yttrium niobate (#13), (010) biaxial strain, ε = -1% by DFT (PBEsol) -> longest center-to-vertex distance in the Y coordination polyhedron 2.438 Å, (010) out-of-plane strain 0.959 %
Y3GeN3O2 (Fmm2), +1.5% biaxial strain in the (001) plane by r2SCAN meta-GGA -> longest center-to-vertex distance in the Y coordination polyhedron 2.816 Å, (001) out-of-plane strain -0.919 %